First-principles data

We ran r2SCAN+rVV10 on Y6Ge2Te3S (C2/m, No. 12) and found that its bulk modulus B0 is 72 GPa.
We ran DFT (r2SCAN) on Y2Mg3Zn3 (R3m) and found that its bulk modulus B0 is 58 GPa.